Computed values

fluorite-type CoSi₂ in No. 225, point defect Al_Co by RPBE (remark: not checked against measurements) => isotropic elastic dipole (positive for lattice expansion) 11.8 eV